Computed values

## diffusion of the interstitial F along the Σ11 (113)[1-10] symmetric tilt grain boundary in L12 Al3Sc
RPBE results
remark: not checked against measurements
defect formation energy at the boundary minus that of the same defect in bulk Al3Sc: -1.17 eV